Calculated properties

## 2H-silicon carbide (P6₃mc), Pt substituting for Si
the study of a defect in DD-RSH-CAM (with r2SCAN's lattice and size correction) results
donor ionisation energy E_C − E_D calculated with DD-RSH-CAM: 2.27 eV
acceptor charge transition level (CTL) of the defect above E_V in DD-RSH-CAM: 1.86 eV
min(E_T − E_V, E_C − E_T) for the deepest defect level in DD-RSH-CAM: 1.58 eV

## Mg3ZnSe4 (P-43m), interstitial Zn
the study of a defect in DD-RSH-CAM (with r2SCAN+rVV10's lattice and size correction) results
donor ionisation energy E_C − E_D calculated with DD-RSH-CAM: 0.93 eV
min(E_T − E_V, E_C − E_T) for the deepest defect level in DD-RSH-CAM: 0.93 eV

## YAG (YAG), Ca substituting for Y
the study of a defect in DD-RSH-CAM (with r2SCAN's lattice and size correction) results
donor ionisation energy E_C − E_D calculated with DD-RSH-CAM: 6.28 eV
acceptor charge transition level (CTL) of the defect above E_V in DD-RSH-CAM: 2.11 eV
min(E_T − E_V, E_C − E_T) for the deepest defect level in DD-RSH-CAM: 2.11 eV

## ZrO2 (Pca21), Cl on O's site
the study of a defect in DD-RSH-CAM (with r2SCAN's lattice and size correction) results
donor ionisation energy E_C − E_D calculated with DD-RSH-CAM: 0.83 eV
acceptor charge transition level (CTL) of the defect above E_V in DD-RSH-CAM: 5.62 eV
min(E_T − E_V, E_C − E_T) for the deepest defect level in DD-RSH-CAM: 0.83 eV

## Be2Ge2AsP3 (C2), interstitial Li
a hydrogen-like model (on r2SCAN's band mass) results
remark: a hydrogen-like estimate
donor ionisation energy E_C − E_D calculated with DD-RSH-CAM: 0.04 eV
min(E_T − E_V, E_C − E_T) for the deepest defect level in DD-RSH-CAM: 0.04 eV

## Cd₄Te₆O₁₃Cl₆ (P-1), S in an interstitial position
the study of a defect in DD-RSH-CAM (with r2SCAN+rVV10's lattice and size correction) results
donor ionisation energy E_C − E_D calculated with DD-RSH-CAM: 3.17 eV
acceptor charge transition level (CTL) of the defect above E_V in DD-RSH-CAM: 3.68 eV
min(E_T − E_V, E_C − E_T) for the deepest defect level in DD-RSH-CAM: 2.65 eV

## Y₃ScO₆ (Ia-3), vanadium substituting for Y
the study of a defect in DD-RSH-CAM (with r2SCAN's lattice and size correction) results
donor ionisation energy E_C − E_D calculated with DD-RSH-CAM: 3.90 eV
acceptor charge transition level (CTL) of the defect above E_V in DD-RSH-CAM: 5.26 eV
min(E_T − E_V, E_C − E_T) for the deepest defect level in DD-RSH-CAM: 2.87 eV

## InSeS (P21/c), interstitial Mg
the study of a defect in DD-RSH-CAM (with r2SCAN+rVV10's lattice and size correction) results
donor ionisation energy E_C − E_D calculated with DD-RSH-CAM: 1.46 eV
min(E_T − E_V, E_C − E_T) for the deepest defect level in DD-RSH-CAM: 1.02 eV

## ordered InAs₀.₇₅P₀.₂₅ (Pmm2), Sb substituting for In
a hydrogen-like model (on r2SCAN+rVV10's band mass) results
remark: a hydrogen-like estimate
donor ionisation energy E_C − E_D calculated with DD-RSH-CAM: 0.00 eV
min(E_T − E_V, E_C − E_T) for the deepest defect level in DD-RSH-CAM: 0.02 eV

## ordered Ga₀.₂₅Al₀.₇₅As (P-43m), Pd in an interstitial position
the study of a defect in DD-RSH-CAM (in r2SCAN's lattice) results
donor ionisation energy E_C − E_D calculated with DD-RSH-CAM: 1.80 eV

## Ga₂GeI₈ (C2/m), Cl in an interstitial position
the study of a defect in DD-RSH-CAM (with r2SCAN+rVV10's lattice and size correction) results
donor ionisation energy E_C − E_D calculated with DD-RSH-CAM: 1.86 eV
acceptor charge transition level (CTL) of the defect above E_V in DD-RSH-CAM: 1.39 eV
min(E_T − E_V, E_C − E_T) for the deepest defect level in DD-RSH-CAM: 1.39 eV

## orthorhombic silicon disulfide (Ibam), H in an interstitial position
the study of a defect in DD-RSH-CAM (with r2SCAN+rVV10's lattice and size correction) results
donor ionisation energy E_C − E_D calculated with DD-RSH-CAM: 2.14 eV
acceptor charge transition level (CTL) of the defect above E_V in DD-RSH-CAM: 2.92 eV
min(E_T − E_V, E_C − E_T) for the deepest defect level in DD-RSH-CAM: 2.14 eV
DD-RSH-CAM formation energy of H_i⁺ at the VBM referenced to H₂ gas: -0.51 eV

## MgZn₂S₃ (Cmc2₁), Co in an interstitial position
the study of a defect in DD-RSH-CAM (with r2SCAN's lattice and size correction) results
donor ionisation energy E_C − E_D calculated with DD-RSH-CAM: 0.23 eV
min(E_T − E_V, E_C − E_T) for the deepest defect level in DD-RSH-CAM: 1.80 eV

## ordered Ge₀.₅Si₀.₅O₂ (P3₁21), B substituting for Ge
the study of a defect in DD-RSH-CAM (in r2SCAN's lattice) results
donor ionisation energy E_C − E_D calculated with DD-RSH-CAM: 6.83 eV
acceptor charge transition level (CTL) of the defect above E_V in DD-RSH-CAM: 4.29 eV
min(E_T − E_V, E_C − E_T) for the deepest defect level in DD-RSH-CAM: 4.29 eV

## ordered Cd₀.₅Zn₀.₅Te₀.₇₅Se₀.₂₅ (C2), Se interstitial
the study of a defect in DD-RSH-CAM (with r2SCAN+rVV10's lattice and size correction) results
donor ionisation energy E_C − E_D calculated with DD-RSH-CAM: 1.86 eV
min(E_T − E_V, E_C − E_T) for the deepest defect level in DD-RSH-CAM: 0.34 eV

## uzonite (tetraarsenic pentasulfide), S interstitial
the study of a defect in DD-RSH-CAM (on r2SCAN+rVV10's structures) results
donor ionisation energy E_C − E_D calculated with DD-RSH-CAM: 2.40 eV
acceptor charge transition level (CTL) of the defect above E_V in DD-RSH-CAM: 2.75 eV
min(E_T − E_V, E_C − E_T) for the deepest defect level in DD-RSH-CAM: 0.55 eV

## Zn₅Al₂S₈ (I-4m2), Cu in an interstitial position
a hydrogen-like model (on r2SCAN's band mass) results
remark: a hydrogen-like estimate
donor ionisation energy E_C − E_D calculated with DD-RSH-CAM: 0.05 eV

## Ag₂CdSnTe₃S (Cm), Ag interstitial
a hydrogen-like model (on r2SCAN+rVV10's band mass) results
remark: a hydrogen-like estimate
donor ionisation energy E_C − E_D calculated with DD-RSH-CAM: 0.01 eV
min(E_T − E_V, E_C − E_T) for the deepest defect level in DD-RSH-CAM: 0.01 eV

## ordered Ga₀.₂₅Al₁.₇₅O₃ (R-3), Mg substituting for Ga
the study of a defect in DD-RSH-CAM (with r2SCAN's lattice and size correction) results
donor ionisation energy E_C − E_D calculated with DD-RSH-CAM: 7.82 eV
acceptor charge transition level (CTL) of the defect above E_V in DD-RSH-CAM: 2.13 eV
min(E_T − E_V, E_C − E_T) for the deepest defect level in DD-RSH-CAM: 2.13 eV

## BaSr3O4 (Pm-3m), K on Sr's site
the study of a defect in DD-RSH-CAM (with r2SCAN's lattice and size correction) results
donor ionisation energy E_C − E_D calculated with DD-RSH-CAM: 5.04 eV
acceptor charge transition level (CTL) of the defect above E_V in DD-RSH-CAM: 1.42 eV
min(E_T − E_V, E_C − E_T) for the deepest defect level in DD-RSH-CAM: 1.42 eV

## Sr₅Bi₃N (I4/mcm), Bi interstitial
the study of a defect in DD-RSH-CAM (with r2SCAN+rVV10's lattice and size correction) results
donor ionisation energy E_C − E_D calculated with DD-RSH-CAM: 0.30 eV
acceptor charge transition level (CTL) of the defect above E_V in DD-RSH-CAM: 0.92 eV
min(E_T − E_V, E_C − E_T) for the deepest defect level in DD-RSH-CAM: 0.30 eV

## AgCuIn₂Te₂Se₂ (C2), H in an interstitial position
the study of a defect in DD-RSH-CAM (with r2SCAN+rVV10's lattice and size correction) results
donor ionisation energy E_C − E_D calculated with DD-RSH-CAM: 0.09 eV
acceptor charge transition level (CTL) of the defect above E_V in DD-RSH-CAM: 1.08 eV
min(E_T − E_V, E_C − E_T) for the deepest defect level in DD-RSH-CAM: 0.09 eV

## Tl2TeO3 (P21/c), interstitial N
the study of a defect in DD-RSH-CAM (with r2SCAN+rVV10's lattice and size correction) results
donor ionisation energy E_C − E_D calculated with DD-RSH-CAM: 1.99 eV
acceptor charge transition level (CTL) of the defect above E_V in DD-RSH-CAM: 2.27 eV

## Zn(N₃)₂ (zinc azide) (P2₁/c), Li substituting for Zn
the study of a defect in DD-RSH-CAM (with r2SCAN+rVV10's lattice and size correction) results
donor ionisation energy E_C − E_D calculated with DD-RSH-CAM: 2.83 eV
acceptor charge transition level (CTL) of the defect above E_V in DD-RSH-CAM: 5.26 eV
min(E_T − E_V, E_C − E_T) for the deepest defect level in DD-RSH-CAM: 2.83 eV

## hexagonal zinc telluride (P6₃mc), Cu in an interstitial position
the study of a defect in DD-RSH-CAM (with r2SCAN+rVV10's lattice and size correction) results
donor ionisation energy E_C − E_D calculated with DD-RSH-CAM: 0.71 eV
acceptor charge transition level (CTL) of the defect above E_V in DD-RSH-CAM: 2.45 eV
min(E_T − E_V, E_C − E_T) for the deepest defect level in DD-RSH-CAM: 0.71 eV

## HgCd₂Se₃ (Cc), Se on the Cd site
the study of a defect in DD-RSH-CAM (with r2SCAN+rVV10's lattice and size correction) results
donor ionisation energy E_C − E_D calculated with DD-RSH-CAM: 0.69 eV
min(E_T − E_V, E_C − E_T) for the deepest defect level in DD-RSH-CAM: 0.58 eV

## Y₂WO₆ (yttrium oxytungstate) (P2/c), Na substituting for Y
the study of a defect in DD-RSH-CAM (with r2SCAN's lattice and size correction) results
donor ionisation energy E_C − E_D calculated with DD-RSH-CAM: 3.89 eV
acceptor charge transition level (CTL) of the defect above E_V in DD-RSH-CAM: 2.46 eV
min(E_T − E_V, E_C − E_T) for the deepest defect level in DD-RSH-CAM: 2.46 eV

## α-tetraphosphorus pentasulfide, Cl in an interstitial position
the study of a defect in DD-RSH-CAM (with r2SCAN+rVV10's lattice and size correction) results
donor ionisation energy E_C − E_D calculated with DD-RSH-CAM: 2.00 eV
acceptor charge transition level (CTL) of the defect above E_V in DD-RSH-CAM: 2.03 eV
min(E_T − E_V, E_C − E_T) for the deepest defect level in DD-RSH-CAM: 1.97 eV

## AgGa₂AsSe₂ (I-4m2), Se on the Ga site
the study of a defect in DD-RSH-CAM (with r2SCAN+rVV10's lattice and size correction) results
donor ionisation energy E_C − E_D calculated with DD-RSH-CAM: 0.59 eV
acceptor charge transition level (CTL) of the defect above E_V in DD-RSH-CAM: 0.56 eV
min(E_T − E_V, E_C − E_T) for the deepest defect level in DD-RSH-CAM: 0.56 eV

## Ag₂SnTe₂Se (Cmc2₁), Ag on the Sn site
the study of a defect in DD-RSH-CAM (in r2SCAN+rVV10's lattice) results
donor ionisation energy E_C − E_D calculated with DD-RSH-CAM: 0.70 eV
acceptor charge transition level (CTL) of the defect above E_V in DD-RSH-CAM: 0.76 eV
min(E_T − E_V, E_C − E_T) for the deepest defect level in DD-RSH-CAM: 0.10 eV

## Al₂SiTe (I-42d), Co in an interstitial position
the study of a defect in DD-RSH-CAM (with r2SCAN's lattice and size correction) results
donor ionisation energy E_C − E_D calculated with DD-RSH-CAM: 0.03 eV
min(E_T − E_V, E_C − E_T) for the deepest defect level in DD-RSH-CAM: 0.69 eV

## ordered Sb₂Se₂.₂₅S₀.₇₅ (P-1), Ga in an interstitial position
a hydrogen-like model (on r2SCAN+rVV10's band mass) results
remark: a hydrogen-like estimate
donor ionisation energy E_C − E_D calculated with DD-RSH-CAM: 0.00 eV